Simulation summary

GdSF (gadolinium fluorosulfide) [No. 129], wavelength: 248 | HSE06 with independent particles | absorption coefficient α at λ = 248 nm from the HSE06 band structure 15.99 per μm | HSE06 high-frequency dielectric constant in the independent-particle approximation 5.15